{"compound": "Sc6Se2S3", "space_group": "#12", "method": "r2SCAN", "CIELAB lightness": 81, "a* (CIELAB colour)": -3, "colour coordinate b*": 9, "chroma in the CIE L*a*b* colour space": 10}
{"compound": "YRh2Pt", "space_group": "#166", "method": "r2SCAN", "CIELAB lightness": 83, "a* (CIELAB colour)": 1, "colour coordinate b*": 3, "chroma in the CIE L*a*b* colour space": 3}
{"compound": "Zr2NiAs", "space_group": "#11", "method": "r2SCAN", "CIELAB lightness": 71, "a* (CIELAB colour)": 4, "colour coordinate b*": -2, "chroma in the CIE L*a*b* colour space": 5}
{"compound": "MgPdZn11", "space_group": "#12", "method": "r2SCAN", "CIELAB lightness": 90, "a* (CIELAB colour)": 0.00, "colour coordinate b*": 1, "chroma in the CIE L*a*b* colour space": 1}
{"compound": "Hf3Cu2Al4", "space_group": "#12", "method": "r2SCAN", "CIELAB lightness": 74, "a* (CIELAB colour)": 2, "colour coordinate b*": 3, "chroma in the CIE L*a*b* colour space": 4}
{"compound": "PdPt3Si2", "space_group": "Pmc21", "method": "r2SCAN", "CIELAB lightness": 79, "a* (CIELAB colour)": 1, "colour coordinate b*": 6, "chroma in the CIE L*a*b* colour space": 6}
{"compound": "La3NiZn", "space_group": "C2/m", "method": "r2SCAN", "CIELAB lightness": 84, "a* (CIELAB colour)": -2, "colour coordinate b*": 1, "chroma in the CIE L*a*b* colour space": 2}
{"compound": "Ti5Ge3N", "space_group": "#193", "method": "r2SCAN", "CIELAB lightness": 75, "a* (CIELAB colour)": 0.00, "colour coordinate b*": 1, "chroma in the CIE L*a*b* colour space": 1}
{"compound": "In2Sn2Bi", "space_group": "P-3m1", "method": "r²SCAN+rVV10", "CIELAB lightness": 94, "a* (CIELAB colour)": 0.00, "colour coordinate b*": -1, "chroma in the CIE L*a*b* colour space": 1}
{"compound": "Sb2AsTe", "space_group": "#166", "method": "r²SCAN+rVV10", "CIELAB lightness": 96, "a* (CIELAB colour)": 0.00, "colour coordinate b*": 0.00, "chroma in the CIE L*a*b* colour space": 0.00}
{"compound": "CaAg4As2", "space_group": "R-3m", "method": "r2SCAN", "CIELAB lightness": 76, "a* (CIELAB colour)": -2, "colour coordinate b*": 6, "chroma in the CIE L*a*b* colour space": 6}
{"compound": "SrCu2P4", "space_group": "#70", "method": "r2SCAN", "CIELAB lightness": 71, "a* (CIELAB colour)": -3, "colour coordinate b*": 0.00, "chroma in the CIE L*a*b* colour space": 3}
{"compound": "TbCo9Si4", "space_group": "#140", "method": "r2SCAN", "CIELAB lightness": 78, "a* (CIELAB colour)": 2, "colour coordinate b*": 3, "chroma in the CIE L*a*b* colour space": 4}
{"compound": "CoRh4Al5", "space_group": "#123", "method": "r2SCAN", "CIELAB lightness": 73, "a* (CIELAB colour)": 2, "colour coordinate b*": 4, "chroma in the CIE L*a*b* colour space": 5}
{"compound": "YCoSn2", "space_group": "#71", "method": "r2SCAN", "CIELAB lightness": 74, "a* (CIELAB colour)": 0.00, "colour coordinate b*": 1, "chroma in the CIE L*a*b* colour space": 1}
{"compound": "CsCl-type MnHg", "method": "r2SCAN", "CIELAB lightness": 70, "a* (CIELAB colour)": 11, "colour coordinate b*": -13, "chroma in the CIE L*a*b* colour space": 17}
{"compound": "Mg2NiAu4", "space_group": "#139", "method": "r2SCAN", "CIELAB lightness": 87, "a* (CIELAB colour)": -2, "colour coordinate b*": 0.00, "chroma in the CIE L*a*b* colour space": 2}
{"compound": "YAgAl", "space_group": "#62", "method": "r2SCAN", "CIELAB lightness": 76, "a* (CIELAB colour)": 1, "colour coordinate b*": 6, "chroma in the CIE L*a*b* colour space": 6}
{"compound": "SnSbO4", "space_group": "#109", "method": "r2SCAN", "CIELAB lightness": 48, "a* (CIELAB colour)": -5, "colour coordinate b*": 26, "chroma in the CIE L*a*b* colour space": 26}
{"compound": "BaCu2Ga", "space_group": "#166", "method": "r2SCAN", "CIELAB lightness": 81, "a* (CIELAB colour)": -2, "colour coordinate b*": 17, "chroma in the CIE L*a*b* colour space": 17}
{"compound": "Sc5GaGe2", "space_group": "#140", "method": "r2SCAN", "CIELAB lightness": 71, "a* (CIELAB colour)": 6, "colour coordinate b*": 0.00, "chroma in the CIE L*a*b* colour space": 6}
{"compound": "La3Cu2In3", "space_group": "C2/m", "method": "r2SCAN", "CIELAB lightness": 81, "a* (CIELAB colour)": -2, "colour coordinate b*": 8, "chroma in the CIE L*a*b* colour space": 8}
{"compound": "PdAu2Bi2Sb2", "space_group": "#12", "method": "r²SCAN+rVV10", "CIELAB lightness": 84, "a* (CIELAB colour)": 0.00, "colour coordinate b*": 1, "chroma in the CIE L*a*b* colour space": 1}
{"compound": "Mg3Sn4", "space_group": "#166", "method": "r2SCAN", "CIELAB lightness": 93, "a* (CIELAB colour)": -3, "colour coordinate b*": 22, "chroma in the CIE L*a*b* colour space": 23}